DFT (r2SCAN) gives neutral interstitial tungsten (W_i) in trigonal W4S5Se3 (P3m1, trigonal) (pure-element reservoirs, 36-atom supercell) (remark: doubtful: it includes the strain energy of another functional's geometry) an energy of formation of 3.93 eV.

PET-MAD-S 1.6 (machine-learned potential) gives neutral interstitial indium (In_i) in B1 InN (supercell of 32 atoms, under indium-rich conditions) an energy of formation of 7.73 eV.

MACE-MPA-0 (machine-learned potential) predicts that a neutral lithium vacancy defect (Vac_Li) (site 2 of 4) in trigonal NaLiS2 (P3m1, trigonal) (pure-element reservoirs, 48-atom supercell) has an energy of formation of 1.88 eV.

DFT-PBE predicts that a neutral tellurium-on-germanium antisite (Te_Ge) in trigonal GeSb2Te4 (pure-element reservoirs, 28-atom supercell) has an energy of formation of 0.21 eV.

DFT (r2SCAN) predicts that neutral nitrogen at an interstitial site (N_i) in cubic ScNi2 (Fd-3m, cubic) (supercell of 24 atoms, under nickel-rich conditions) has an energy of formation of -0.09 eV.

DFT (r2SCAN) predicts that a neutral Nb vacancy (next to 6 N) in Nb3CN2 (P-6m2) (24-atom cell, from the pure elements) has an energy of formation of 4.16 eV.

DFT (r2SCAN) gives a neutral Se-on-S antisite (site 3 of 3) in HgZn4S3Se2 (Cm) (30-atom cell, from the pure elements) (remark: doubtful: it includes the strain energy of another functional's geometry) an energy of formation of 0.28 eV.

PET-MAD-S 1.6 (machine-learned potential) gives a neutral sulfur vacancy defect (Vac_S) (site 1 of 4) in 6R-TaS2 (supercell of 24 atoms, under tantalum-rich conditions) (remark: doubtful: it includes the strain energy of another functional's geometry) an energy of formation of 1.52 eV.

DFT-PBEsol gives a neutral cadmium vacancy defect (Vac_Cd) in trigonal CdTe (P3m1, trigonal) (supercell of 36 atoms, under cadmium-rich conditions) an energy of formation of 2.45 eV.

SevenNet-l3i5 (machine-learned potential) predicts that neutral fluorine at an interstitial site (F_i) in orthorhombic Hf3NbO8 (Pmm2, orthorhombic) (pure-element reservoirs, 24-atom supercell) has an energy of formation of -2.76 eV.

DFT (LDA) predicts that neutral lithium at an interstitial site (Li_i) in rhombohedral In2Ga3N5 (R3m, rhombohedral) (pure-element reservoirs, 30-atom supercell) (remark: doubtful: it includes the strain energy of another functional's geometry) has an energy of formation of 0.09 eV.

DFT-PBEsol predicts that a neutral phosphorus-on-arsenic antisite (P_As) in orthorhombic Ga2AlPAs2 (Imm2, orthorhombic) (pure-element reservoirs, 30-atom supercell) has an energy of formation of -0.18 eV.